Crystal & System & Functional & Magnetic moment within the fragment of 1 Al and 1 Cl's atomic spheres (at 113.7 fs) [μB] & Magnetic moment within the fragment of 1 Al and 1 Cl's atomic spheres (at 135.8 fs) [μB] & Magnetic moment within the fragment of 1 Al and 1 Cl's atomic spheres (at 161.96 fs) [μB] & Magnetic moment within the fragment of 1 Al and 1 Cl's atomic spheres (at 200.39 fs) [μB] & Magnetic moment within the fragment of 1 Al and 1 Cl's atomic spheres (at 247.09 fs) [μB] \\
\hline
initially bare Al(100), then modified (added Cl: 12.6 per nm²) & recoil ejection of AlCl from the surface, kick along the outward normal to the group fragment of 1 Al and 1 Cl as a whole with ligands that it shared with its neighbours, which has 4 Al-Al and 1 Cl-Al bonds to the surface and whose Al lies 3.74 Å below the highest atom, 1.27 nm² cell at 0 K, one trajectory after a recoil of 5.922 eV & r2SCAN molecular dynamics & 0.00 & 0.00 & 0.00 & 0.00 & 0.00 \\